First-principles data

mTASK gives Cd$_{3}$Al$_{2}$Te$_{6}$ [R3, rhombohedral] an electron effective mass m* of 0.23 m₀.